{"formula": "Hf4CN3", "sg": "Pm-3m", "case": "S substituting for C, 1 in 4", "xc": "r²SCAN", "length of lattice vector a [angstrom]": 4.581, "average distance from the impurity site to the 6 nearest atoms [angstrom]": 2.447, "lattice volume change on a per-atom basis [%]": 2.615}
{"formula": "MnSiN₂", "sg": "No. 33", "case": "Bi_Si, 1/8 substitution", "xc": "PBE", "length of lattice vector a [angstrom]": 5.333, "cell length b [angstrom]": 6.473, "c lattice constant [angstrom]": 5.209, "average distance from the impurity site to the 4 nearest atoms [angstrom]": 2.252, "lattice volume change on a per-atom basis [%]": 4.657}
{"formula": "In₂Ga₂P₃As", "sg": "No. 25", "case": "Ge_P (site 2 of 2), with 16.7% germanium", "xc": "PBEsol", "length of lattice vector a [angstrom]": 4.068, "cell length b [angstrom]": 7.921, "c lattice constant [angstrom]": 5.852, "average distance from the impurity site to the 4 nearest atoms [angstrom]": 2.513, "lattice volume change on a per-atom basis [%]": 1.407}
{"formula": "beta-Si₃N₄", "case": "C_N (site 1 of 2), with 6.25% carbon", "xc": "PBE", "length of lattice vector a [angstrom]": 7.747, "c lattice constant [angstrom]": 2.929, "average distance from the impurity site to the 3 nearest atoms [angstrom]": 1.827, "lattice volume change on a per-atom basis [%]": 1.423}
{"formula": "BAs", "case": "(110) film, about 14 Å thick", "xc": "PBEsol", "length of lattice vector a [angstrom]": 3.376, "cell length b [angstrom]": 4.774, "average nearest-neighbor distance ⟨dNN⟩ [angstrom]": 2.045, "z_max − z_min of the atomic positions [angstrom]": 12.17}
{"formula": "In₂GaAlN₄ (indium gallium aluminum nitride)", "sg": "No. 82", "xc": "PBE", "length of lattice vector a [angstrom]": 4.782, "c lattice constant [angstrom]": 9.370}
{"formula": "SC16 GaAs", "sg": "Pa-3", "case": "Sn substituting for As, 1 in 16", "xc": "LDA", "length of lattice vector a [angstrom]": 6.914, "average distance from the impurity site to the 4 nearest atoms [angstrom]": 2.591, "lattice volume change on a per-atom basis [%]": 1.042}
{"formula": "LiH (lithium hydride)", "sg": "No. 139", "case": "Zn_Li, (001)-oriented, in-plane biaxial strain of -1%, 1 of 27 sites doped", "xc": "PBEsol", "length of lattice vector a [angstrom]": 2.787, "c lattice constant [angstrom]": 4.070, "average distance from the impurity site to the 6 nearest atoms [angstrom]": 1.867, "lattice volume change on a per-atom basis [%]": 1.094}